Computed values

Within HISS, interstitial O near the interface of orthorhombic HfO2(100) on amorphous SiO2 (6.2 Å into the amorphous SiO2 from interface 2, bonded to 2 Si at charge 0, bonded to 2 Si at charge -2) (remark: one site in one model; shallow levels aren't counted; its depth differs with its charge) is found to have a most stable charge state for E<sub>F</sub> at the valence band maximum of orthorhombic HfO<sub>2</sub> of 0.00 e and a favoured charge state with the Fermi level at the conduction band edge of orthorhombic HfO<sub>2</sub> of -2 e.